Crystal  Functional  Remark  Energy barrier for the surface reaction from the adsorbed initial state [eV]  Apparent activation energy relative to the gas-phase reactant [eV]
the reaction CH2CHCCH* → CHCHCCH* + H* on Mo(110)  r²SCAN+rVV10//rev-vdW-DF2  the same calculation in rev-vdW-DF2 missed its lab check  0.54  -4.82